Computed values

TlZnI3 [C2/m]; AK13; 193 nm extinction coefficient 1.566; long-wavelength index of refraction (isotropic average) 2.003
V3SnO8 [P2, No. 3]; r²SCAN (remark: doubtful: two programs disagree under PBEsol); 193 nm extinction coefficient 1.254
ordered In0.2Al0.8As0.8Sb0.2 [I-4m2, No. 119], at 8 GPa; HSE06 (remark: doubtful); 193 nm extinction coefficient 2.875
ScB3N4 [P-43m], P-42m order; PBEsol (remark: doubtful: a label or description may not fit the structure that was computed); 193 nm extinction coefficient 0.994
TlAlW2O8 [P-3m1, No. 164]; EV93; 193 nm extinction coefficient 0.929; long-wavelength index of refraction (isotropic average) 1.731; refractive index difference ne − no -0.028
Pt4CuAl5 [P4/mmm]; r²SCAN; 193 nm extinction coefficient 1.722
2H-YCuO2 [P63/mmc], -4.5% biaxial strain in the (0001) plane; r²SCAN (remark: doubtful: two programs disagree under PBEsol); 193 nm extinction coefficient 0.705